Computed values

Task: estimate the r2SCAN result for RbBaBF<sub>6</sub> (space group P1).
Answer: formation energy per atom -3.50 eV atom⁻¹

Q: What does r2SCAN+U give for CrBa<sub>2</sub>O<sub>4</sub> (space group Pnma)?
A: The formation energy per atom is -2.77 eV atom⁻¹.

Task: estimate the r2SCAN+rVV10 result for MnRb<sub>6</sub>S<sub>4</sub> (space group P6<sub>3</sub>mc).
Answer: formation energy per atom -1.29 eV atom⁻¹

Q: What does r2SCAN give for Au<sub>6</sub>AgCa<sub>2</sub> (space group P-3m1)?
A: The formation energy per atom is -0.49 eV atom⁻¹.

Task: estimate the r2SCAN result for IrRhCaP<sub>2</sub> (space group C2/m).
Answer: formation energy per atom -0.97 eV atom⁻¹

Q: What does r2SCAN give for InPdAgO<sub>4</sub> (space group Imma)?
A: The formation energy per atom is -0.89 eV atom⁻¹.

Task: estimate the r2SCAN+rVV10 result for KTeS3 (space group P-1).
Answer: formation energy per atom -0.52 eV atom⁻¹

Task: estimate the r2SCAN+U result for MgZnNiTi3O9 (space group P3).
Answer: formation energy per atom -2.80 eV atom⁻¹

Task: estimate the r2SCAN+U result for NiCu<sub>2</sub>Cs<sub>2</sub>F<sub>6</sub> (space group C2/m).
Answer: formation energy per atom -2.12 eV atom⁻¹

Q: What does r2SCAN give for CoMnCr<sub>2</sub> (space group F-43m)?
A: The formation energy per atom is 0.03 eV atom⁻¹.

Q: What does r2SCAN+rVV10 give for TiCsS<sub>2</sub> (space group Ama2)?
A: The formation energy per atom is -1.58 eV atom⁻¹.

Task: estimate the r2SCAN+rVV10 result for C<sub>15</sub>H<sub>9</sub>BrCrO<sub>3</sub> (space group P-1).
Answer: formation energy per atom -0.16 eV atom⁻¹

Task: estimate the r2SCAN+rVV10 result for HgCs<sub>2</sub>Te (space group Fm-3m).
Answer: formation energy per atom -0.94 eV atom⁻¹

Q: What does r2SCAN+rVV10 give for Cs3Rb4KCl8 (space group R-3m)?
A: The formation energy per atom is -2.28 eV atom⁻¹.

Q: What does r2SCAN+rVV10 give for Sr<sub>5</sub>BaS<sub>6</sub> (space group C2/m)?
A: The formation energy per atom is -2.47 eV atom⁻¹.

Task: estimate the r2SCAN+rVV10 result for CrRbP<sub>2</sub>Se<sub>6</sub>S (space group C2).
Answer: formation energy per atom -0.55 eV atom⁻¹

Q: What does r2SCAN give for AgPt<sub>5</sub>Sc<sub>6</sub> (space group Immm)?
A: The formation energy per atom is -1.15 eV atom⁻¹.

Task: estimate the r2SCAN result for VScC<sub>2</sub> (space group P6<sub>3</sub>/mmc).
Answer: formation energy per atom -0.65 eV atom⁻¹

Q: What does r2SCAN give for Pt<sub>4</sub>Ge<sub>2</sub>Bi<sub>3</sub> (space group C2/m)?
A: The formation energy per atom is -0.26 eV atom⁻¹.

Task: estimate the r2SCAN+rVV10 result for Cs2TiTeS2 (space group Cmcm).
Answer: formation energy per atom -1.54 eV atom⁻¹

Task: estimate the r2SCAN result for HfCeCa<sub>2</sub>N<sub>4</sub> (space group P2/m).
Answer: formation energy per atom -1.64 eV atom⁻¹

Task: estimate the r2SCAN+U+rVV10 result for Cr2O2ClF (space group Pmm2).
Answer: formation energy per atom -2.27 eV atom⁻¹

Task: estimate the r2SCAN result for Au<sub>2</sub>CuPd (space group P4/mmm).
Answer: formation energy per atom -0.10 eV atom⁻¹

Q: What does r2SCAN give for AlYLa<sub>6</sub> (space group P4/mmm)?
A: The formation energy per atom is -0.07 eV atom⁻¹.